Calculated properties

Formula & Case & Functional & Remark & Result \\
\hline
an O vacancy with added N near the interface of amorphous Al2O3 on amorphous InGaZnO4 & 2.0 Å into the amorphous Al2O3 from interface 2 & HSE06 & one site in one model; its depth differs with its charge & net spin moment (charge state +3) 2 μB; length of the N atom's shortest bond, to O (charge state +3) 1.242 Å; intrinsic atomic orbital (IAO) charge of the N atom (charge state +3) -0.09 e; largest Hirshfeld spin of one atom, on N (charge state +3) 1.12 μB \\
Nb substituting for W in an isolated 2H-WSe2 monolayer biaxially stretched by 2% & - & HSE06 & the spin is unsure; such sites, shapes and spins missed their lab check & net spin moment (charge +1) 2 μB \\
a Ge dangling bond (backed by three Ge) with added H near the interface of HfO2 on Ge(001) & 0.6 Å into the Ge from interface 2, the lower (001) face of Ge against HfO2 & HSE06 & one site in one model & net spin moment (charge state 0) 0.00 μB \\
Ge dangling bond (backed by two Si and one Ge) with added H near the interface of SiO2 on relaxed Si0.25Ge0.75(001) & 0.9 Å from interface 1 on the Si0.25Ge0.75 side & HSE06 & one site in one model & net spin moment (charge state 0) 0.00 μB \\
Se-site P in free-standing 1T-SnSe2 single layer & - & HSE06 & such sites, shapes and spins missed their lab check & net spin moment (charge 0) 1 μB; distance from the P atom to its nearest neighbour, Sn (charge 0) 2.58 Å; Bader charge of the P atom (charge 0) -0.55 e; net spin moment (charge -1) 0.0 μB; distance from the P atom to its nearest neighbour, Sn (charge -1) 2.56 Å; Bader charge of the P atom (charge -1) -0.67 e \\
N_S in free-standing monolayer 2H-MoS2 & - & HSE06 & such sites, shapes and spins missed their lab check & net spin moment (charge +1) 0.0 μB; distance from the N atom to its nearest neighbour, Mo (charge +1) 1.96 Å; Bader charge of the N atom (charge +1) -1.11 e; net spin moment (charge 0) 1 μB; distance from the N atom to its nearest neighbour, Mo (charge 0) 1.99 Å; Bader charge of the N atom (charge 0) -1.10 e \\
Si dangling bond (backed by three O) with added H near the interface of SiO2 on Si0.75Ge0.25(110) strained to Si & z = 4.3 Å into amorphous SiO2, with z = 0 at interface 2 & HSE06 & one site in one model & net spin moment (charge state 0) 0.00 μB \\
Nb on Mo's site in free-standing monolayer MoSSe (Janus 2H) & - & HSE06 & the spin is unsure; such sites, shapes and spins missed their lab check & net spin moment (charge +1) 2 μB \\
a C vacancy near the interface of SiO2 on the polar faces of 4H-SiC & 5.8 Å into the 4H-SiC from interface 2, the C face, (000-1), of 4H-SiC against SiO2, at a site bonded to 4 Si & HSE06 & one site in one model & net spin moment (charge state +1) 1 μB; shortest distance across the vacancy, Si-Si (charge state +1) 3.02 Å; largest Hirshfeld spin of one atom, on Si (charge state +1) 0.21 μB \\
an O vacancy with added N near the interface of amorphous SiO2 on amorphous InGaZnO4 & 2.2 Å into the amorphous InGaZnO4 from interface 1 & HSE06 & one site in one model & net spin moment (charge state -1) 0.00 μB; length of the N atom's shortest bond, to Ga (charge state -1) 1.85 Å; intrinsic atomic orbital (IAO) charge of the N atom (charge state -1) -1.09 e \\
F added to a threefold-coordinated C atom (bonded to three Si) near the 4H-SiC(0001)–Al2O3 interface & interface 2 (Al2O3 on the carbon face, (000-1), of 4H-SiC), 1.0 Å into the 4H-SiC & HSE06 & one site in one model & net spin moment (charge state 0) 0.00 μB; length of the F atom's shortest bond, to C (charge state 0) 1.442 Å; intrinsic atomic orbital (IAO) charge of the F atom (charge state 0) -0.30 e \\
single Se atom on a freestanding h-BN monolayer with one N vacancy & the relaxed defect's two sides differ, and one is called the upper, where it lands from below & RPBE-D3(0) on r2SCAN+rVV10 geometries & - & net spin moment 1 μB \\